Q: What does optB88-vdW//r²SCAN+rVV10 give for the reaction O-H* + MoF6 → O-MoF5* + HF on aminated monoclinic HfO2(001), with 3.8 bridging NH2 and 3.8 bridging OH per nm² (1.06 nm² cell) (remark: not checked against measurements; the slab has a lower form)?
A: The adsorbed-product state energy with respect to the isolated reactants is -0.75 eV, the overall reaction energy, separated reactants to separated products is -0.11 eV and the reaction energy for desorption of the gaseous product is 0.64 eV.